DFT results

crystal, case, theory, remark, ⁷¹Ga quadrupole coupling constant (C_Q) [MHz]
reduced-density amorphous InGaZnO4 (ρ = 4.75 g cm⁻³), "Ga atom (bonded to 4 O; 3.19 Å from the defect) at an O vacancy holding two H (charge 0; as two H on metals; the missing O was bonded to 2 In and 1 Ga; nearest metals Ga at 1.7 Å, In at 2.0 Å, In at 2.4 Å, Ga at 3.3 Å and Zn at 3.8 Å)", HSE06 on r2SCAN geometries, such values missed their lab check; a learned potential made the glass, 11.8